* methylated amorphous SiO2 with 2.8 Si-CH3/nm² and 1.4 OH/nm² (model of SiOCH), reaction O-H* + Ta(NMe2)5 → O-Ta(NMe2)4* + HNMe2 (Ta(NMe2)5 = pentakis(dimethylamido)tantalum) at a full inhibitor layer of (dimethylamino)trimethylsilane (bound by SiMe3(NMe2) + H* → SiC3H9* + C2H7N; 0.7 per nm²), A = 1.45 nm² per cell: optB88-vdW//r²SCAN+rVV10 (remark: not checked against measurements; one patch of a glass that a learned potential made; the slab may have a lower form) transition-state energy (relative to the separated reactants) -0.21 eV, activation barrier (from the adsorbed state) 0.90 eV, shift of the transition-state energy by the inhibitor (inhibited less uninhibited surface, each at its best site) 0.95 eV, reaction energy (from the separated reactants to the adsorbed products) -1.34 eV, reaction energy (from the separated reactants to the separated products) -0.85 eV
* amorphous-phase Si3N4, reaction Si-N + H2 → Si-H + H-N of one molecule with one Si-N bond, mean of representative bonds, n = 3: r²SCAN on r²SCAN+rVV10 geometries (remark: barely checked against measurements; a learned potential made the glass; probably about 0.2 eV too low, to judge by coupled cluster on molecules; many such bonds gave no path; at some sites the attacked bond doesn't fully break) transition-state energy (relative to the free gas and the empty glass) 2.46 eV, activation barrier (from the molecule's lowest state beside the bond) 1.37 eV
* Ru(0001) (clean surface), reaction [C5H6O2]H* + RuCpEt(CO)2 → [C5H6O2]Ru(C5H5)(CO)2* + C2H6 (RuCpEt(CO)2 = dicarbonyl(cyclopentadienyl)(ethyl)ruthenium) at a full inhibitor layer of acetylacetone (enol) (bound by Hacac → C5H7O2* + ½ H2; 2.5 per nm²), A = 1.57 nm² per cell: optB88-vdW//r²SCAN+rVV10 (remark: not checked against measurements) transition-state energy (relative to the separated reactants) 1.19 eV, activation barrier (from the adsorbed state) 2.13 eV, reaction energy (from the separated reactants to the adsorbed products) -0.34 eV